compound  case  theory  result
gaseous Mg(hmds)2  hmds: bis(trimethylsilyl)amido  PBE0-D3(BJ)  dipole moment of the molecule, μ 0.43 D; ε_HOMO -6.63 eV; calculated E_gap (HOMO-LUMO) 6.06 eV; zero-point energy (ZPE) 1194.1 kJ/mol; S° at T = 298 K 901 J/(mol K); ω of the strongest IR band (harmonic) 1083 cm-1
gaseous ReCp(CO)2(OH2)  -  PBE0-D3(BJ)  dipole moment of the molecule, μ 4.77 D; ε_HOMO -5.66 eV; calculated E_gap (HOMO-LUMO) 4.29 eV; zero-point energy (ZPE) 335.1 kJ/mol; S° at T = 298 K 446 J/(mol K); ω of the strongest IR band (harmonic) 1973 cm-1
Tc–Ba pair (neutral atoms, isolated)  lowest electronic state found, positive if the Ba end is positive  scalar-relativistic r2SCAN  dipole at 0.8 Å internuclear separation 1.58 D; dipole at 0.9 Å internuclear separation -1.17 D; dipole at 1 Å internuclear separation 1.49 D; dipole at 1.1 Å internuclear separation 1.29 D; dipole at 1.2 Å internuclear separation 0.89 D; dipole at 1.3 Å internuclear separation 0.40 D
Fe–Ni pair (neutral atoms, isolated)  lowest electronic state found, positive if the Ni end is positive  scalar-relativistic r2SCAN  dipole at 0.6 Å internuclear separation -0.35 D; dipole at 0.7 Å internuclear separation -1.69 D; dipole at 0.8 Å internuclear separation -1.86 D; dipole at 0.9 Å internuclear separation -1.94 D; dipole at 1 Å internuclear separation -2.07 D; dipole at 1.1 Å internuclear separation -2.11 D